Calculated properties

Lu2ZrSb2 in #129 was studied in r2SCAN+rVV10, where its ΔH_f equals -1.00 eV atom⁻¹.

Within hybrid DFT (HSE06), MgAu2F12 in #115 is found to have a calculated bandgap energy of 3.53 eV.

lithium tetrafluoroborate in #20 was studied in DFT (r2SCAN), where its ρ equals 2.00 g/cm^3 and its crystal binding energy relative to isolated atoms equals 5.05 eV atom⁻¹. Experimentally, LiBF4 (orthorhombic) has a density of 1.967 g/cm³.

BaPt in #63 was studied in r2SCAN+rVV10, where its spectral bandwidth of optical hyperbolicity equals 0.00 eV, its CIELAB chroma C*_ab equals 1, its lightness L* equals 72, its color coordinate a* equals -1, its yellowness (b*) equals 0.00 and its solar absorptance α_s (flat surface) equals 55 %.